Computed values

Task: estimate the DFT (r2SCAN) result for Mg2FeCoGe2 in Ibam.
Answer: incompressibility 82 GPa

Task: estimate the DFT (r2SCAN) result for Sr2Ir4Sn3Sb in P-4m2.
Answer: incompressibility 117 GPa

Q: What does DFT (r2SCAN) give for Y12Co6Cu in Im-3?
A: The incompressibility is 50 GPa.

Q: What does r2SCAN+rVV10 give for C2H9N4O4P in Cc?
A: The incompressibility is 18 GPa.

Q: What does r2SCAN+rVV10 give for YbI2 (ytterbium(II) iodide) in P-3m1?
A: The incompressibility is 15 GPa.

Q: What does r2SCAN+U give for MnTeO3 (manganese tellurite) in Pnma?
A: The incompressibility is 86 GPa.

Q: What does DFT (r2SCAN) give for MgRhSn4 in I4/mcm?
A: The incompressibility is 70 GPa.

Task: estimate the DFT (r2SCAN) result for MgNbO3F in C2/m.
Answer: incompressibility 121 GPa

Task: estimate the DFT (r2SCAN) result for TaAsTe in Immm.
Answer: incompressibility 104 GPa

Q: What does DFT (r2SCAN) give for SrAg2Au4 in I4/mmm?
A: The incompressibility is 94 GPa.

Task: estimate the r2SCAN+U result for Ag2FeScO4 in P-3m1.
Answer: incompressibility 141 GPa

Q: What does DFT (r2SCAN) give for Mg6InSn5 in Immm?
A: The incompressibility is 50 GPa.

Task: estimate the DFT (r2SCAN) result for Ir2CoSi in Cmcm.
Answer: incompressibility 251 GPa

Task: estimate the DFT (r2SCAN) result for Hf3Mn4P4 in Immm.
Answer: incompressibility 136 GPa

Q: What does DFT (r2SCAN) give for YMn4B4 in P2/c?
A: The incompressibility is 158 GPa.

Task: estimate the DFT (r2SCAN) result for Sc4P3S in Pm-3m.
Answer: incompressibility 105 GPa

Q: What does DFT (r2SCAN) give for RbCa(CO3)F (rubidium calcium carbonate fluoride) in P-62m?
A: The incompressibility is 55 GPa.

Q: What does DFT (r2SCAN) give for perovskite NaSbO3 in Pnma?
A: The incompressibility is 150 GPa.

Q: What does DFT (r2SCAN) give for YMgAgAu in F-43m?
A: The incompressibility is 83 GPa.

Q: What does DFT (r2SCAN) give for Mn2Co3Ge in P-3m1?
A: The incompressibility is 208 GPa.

Q: What does DFT (r2SCAN) give for Ba4MgAu3 in Pmm2?
A: The incompressibility is 25 GPa.

Q: What does DFT (r2SCAN) give for Ca3AgZn3 in C2/m?
A: The incompressibility is 42 GPa.

Task: estimate the DFT (r2SCAN) result for Zr5TiAl3 in P6_3/mcm.
Answer: incompressibility 107 GPa

Q: What does DFT (r2SCAN) give for Ta6VPt in Pm-3?
A: The incompressibility is 221 GPa.

Task: estimate the DFT (r2SCAN) result for La3AgAl2 in P4/mmm.
Answer: incompressibility 51 GPa

Q: What does DFT (r2SCAN) give for TaCo4Cu in F-43m?
A: The incompressibility is 202 GPa.

Q: What does DFT (r2SCAN) give for MgCoNi in Imma?
A: The incompressibility is 128 GPa.

Q: What does DFT (r2SCAN) give for Sr4LaO(BO3)3 in Cm?
A: The incompressibility is 92 GPa.

Q: What does DFT (r2SCAN) give for Rb3(B12H12)Cl in R-3m?
A: The incompressibility is 18 GPa.

Q: What does DFT (r2SCAN) give for Co2Sn3 in C2/c?
A: The incompressibility is 91 GPa.

Task: estimate the DFT (r2SCAN) result for Zr2O in P312.
Answer: incompressibility 164 GPa

Q: What does DFT (r2SCAN) give for Sr3Ca2Si2N6 in C2/c?
A: The incompressibility is 97 GPa.